Simulation summary

Formula  Symmetry  Functional  Rms displacement at 298 K (Sb, a) [Å]  Rms displacement at 298 K (Sb, b) [Å]  Rms displacement at 298 K (Sb, c) [Å]
CdNaSb  Pnma  r2SCAN+rVV10  0.130  0.123  0.121